With r2SCAN+rVV10, we obtain for LiMg2(OH)2F3 (space group P3m1, #156) (remark: or more) a hole effective mass in the heaviest direction of 50 m₀. With r2SCAN+U, we obtain for InVI3 (space group Cmcm, #63) a hole effective mass in the heaviest direction of 5.94 m₀, a splitting between the top two valence bands at the VBM of 0.00 eV, a closest approach in energy of the top valence band to the next lower band around the VBM of 0.00 eV and an energy separation between the VBM and the opposite-spin valence band edge of 0.00 eV.